* NbSe (P63/mmc): r²SCAN+rVV10 rigidity modulus 82 GPa, Young's modulus of elasticity 210 GPa
* ordered Ga0.75Al0.25N (Cm): DFT-r2SCAN rigidity modulus 118 GPa, Young's modulus of elasticity 296 GPa
* SrPb3S4 (Cmmm): r²SCAN+rVV10 rigidity modulus 32 GPa, Young's modulus of elasticity 81 GPa
* CaAg2In (Fm-3m): DFT-r2SCAN rigidity modulus 20 GPa, Young's modulus of elasticity 53 GPa
* CuPtO2 (Pmna): DFT-r2SCAN rigidity modulus 49 GPa, Young's modulus of elasticity 134 GPa
* Cu2FeSnSe4 (I-42m): DFT-r2SCAN rigidity modulus 24 GPa, Young's modulus of elasticity 65 GPa
* Zn2Mn3O8 (C2/m): DFT-r2SCAN rigidity modulus 55 GPa, Young's modulus of elasticity 149 GPa
* Ti3Cu2 (I4/mmm): DFT-r2SCAN rigidity modulus 55 GPa, Young's modulus of elasticity 146 GPa
* PbSnTe2 (R-3m): r²SCAN+rVV10 rigidity modulus 30 GPa, Young's modulus of elasticity 73 GPa
* zinc-blende BeSe (F-43m): r²SCAN+rVV10 rigidity modulus 57 GPa, Young's modulus of elasticity 139 GPa
* Zr2Nb2Pt (I4/mmm): DFT-r2SCAN rigidity modulus 51 GPa, Young's modulus of elasticity 138 GPa
* Nb8Ni2PdSb4 (I-42m): DFT-PBEsol rigidity modulus 70 GPa, Young's modulus of elasticity 185 GPa
* Ba2CaAs2 (P21/c): r²SCAN+rVV10 rigidity modulus 14 GPa, Young's modulus of elasticity 36 GPa
* copper diphosphide (CuP2) (P21/c): r²SCAN+rVV10 rigidity modulus 60 GPa, Young's modulus of elasticity 151 GPa
* Ca16GeV15O48 (P-1): r²SCAN+U rigidity modulus 96 GPa, Young's modulus of elasticity 246 GPa
* Li3Mg5PbSb3 (R3m): r²SCAN+rVV10 rigidity modulus 30 GPa, Young's modulus of elasticity 73 GPa
* CuB11S12O54 (P1): r²SCAN+rVV10 rigidity modulus 35 GPa, Young's modulus of elasticity 81 GPa
* HfNbC2 (R-3m): DFT-r2SCAN rigidity modulus 208 GPa, Young's modulus of elasticity 500 GPa
* ordered CdSe0.25S0.75 (P-43m): DFT-r2SCAN rigidity modulus 17 GPa, Young's modulus of elasticity 46 GPa
* Sr2Pt5Cu5 (Pmmm): DFT-r2SCAN rigidity modulus 63 GPa, Young's modulus of elasticity 164 GPa
* MgHg2S3 (Imm2): r²SCAN+rVV10 rigidity modulus 15 GPa, Young's modulus of elasticity 42 GPa
* NbTeSe (P21/m): r²SCAN+D4 rigidity modulus 23 GPa, Young's modulus of elasticity 58 GPa
* Y2Rh3Sn5 (Cmc21): DFT-PBEsol rigidity modulus 46 GPa, Young's modulus of elasticity 121 GPa
* YCuSb2 (P4/nmm): DFT-r2SCAN rigidity modulus 29 GPa, Young's modulus of elasticity 77 GPa